According to DFT-PBEsol, SrPtAl6 (P4/mmm) has a N(E) within ~0.4 eV of E_F of 0.298 states/eV per atom. According to DFT (LDA), TaSn3TeS5Se2 (Pm) has a N(E) within ~0.4 eV of E_F of 0.229 states/eV per atom.